First-principles data

HISS predicts that the vacancy-zinc pair (Va$_{\mathrm{Ga}}$–Zn$_{\mathrm{Ga}}$) in wurtzite GaN (net magnetization 2 μB (q = -2), 1 μB (q = -3), metastable geometry for q = -3) (remark: the pair isn't bound at some charges; such values missed their lab check) has an E$_{em}$^vert (e⁻ capture, initial q = -2) of 0.65 eV, a vertical optical ionization energy, electron to the conduction band, initial charge state -3 of 2.09 eV, a vertical emission energy for radiative hole capture at charge state -3 of 1.97 eV and a vertical excitation energy from the VBM to the defect level, initial charge state -2 of 3.41 eV.
optB88-vdW//rev-vdW-DF2 predicts that the reaction Ti(N(CH3)2)Cl2* → Ti(N(CH3)2)Cl* + Cl* on Si-terminated C49-TiSi2(021) (axes a < c < b) (remark: this method puts whole depositions too far uphill) has a reaction energy at infinite separation of the adsorbed species of -0.46 eV.